Calculated properties

r2SCAN+rVV10 gives orthorhombic LaYO$_3$(100) deposited on cubic Mg$_3$P$_2$(110) a work of separation of 1.68 J/m², a shortest distance across of 1.92 Å and an interface dipole of -0.95 eV.
r2SCAN+rVV10 gives cubic Ir(111) deposited on monoclinic CaGa$_4$O$_7$(100) (remark: this method failed a lab check: work of separation) a work of separation of 1.96 J/m².
r2SCAN+rVV10 gives hexagonal Hf(0001) deposited on cubic Mg$_2$Sn(111) (remark: this method failed a lab check: work of separation) a work of separation of 1.79 J/m².
DFT (r2SCAN) predicts that As- or P-site N at the In$_{0.5}$Ga$_{0.5}$As-on-InP(001) interface (1.43×10¹⁴ cm⁻²) has a segregation energy (from the interior of InP) of -0.01 eV, a segregation energy (from the interior of In0.5Ga0.5As) of -0.11 eV, a partition energy (inside In0.5Ga0.5As less inside InP) of 0.11 eV and a shift of the band offsets (In0.5Ga0.5As less InP) of -0.01 eV.
r2SCAN+rVV10 gives TaN(11$\bar{2}$0) [P$\bar{6}$m2] deposited on SiO$_2$(101) [I$\bar{4}$2d] a shortest distance across of 1.73 Å.
r2SCAN+rVV10 gives MgCu2-type ScNi$_2$(100) deposited on tetragonal Y$_2$BiO$_2$(001) a work of separation of 2.48 J/m², a shortest distance across of 2.54 Å and a contact potential of -1.40 eV.
DFT (r2SCAN) predicts that the Al$_2$O$_3$–crystalline W$_3$HfC$_4$ interface, with 4.5 interfacial O atoms per nm² (remark: a learned potential made the glass) has a work function of the parted electrode of 5.060 eV.
r2SCAN+rVV10 with HSE06 band edges gives I-42d CuGaTe2(110) on F-43m CdSe(110) (remark: this method missed its lab check) a conduction offset (film less substrate) of 0.88 eV.
r2SCAN with hybrid band edges gives the single-layer MoS$_2$/Zr$_{0.9}$Mg$_{0.1}$O$_{1.9}$ interface (remark: a learned potential made the glass; this method failed its lab check) an electron barrier of 2.022 eV and a hole barrier of 1.409 eV.
r2SCAN with HSE06 band edges gives the Ni$_2$B–6H-SiC(000$\bar{1}$) interface (remark: this method failed its lab check) an electron barrier of 1.41 eV and a hole barrier of 1.50 eV.
r2SCAN with hybrid band edges gives the GaN/P$_{0.5}$Ti$_{0.5}$O$_{1.93}$N$_{0.21}$ interface (remark: a learned potential made the glass; this method failed a lab check: barrier for electrons) an electron barrier of 1.716 eV.
a dielectric-dependent hybrid+SOC predicts that the interface of β-(Al$_{0.375}$Ga$_{0.625}$)$_2$O$_3$ with β-Al$_{0.5}$In$_{0.25}$Ga$_{1.25}$O$_3$ on a (010) β-Al$_{0.5}$In$_{0.25}$Ga$_{1.25}$O$_3$ substrate (remark: this method failed a lab check: barrier for holes) has a hole barrier from the first layer into the second of -0.071 eV.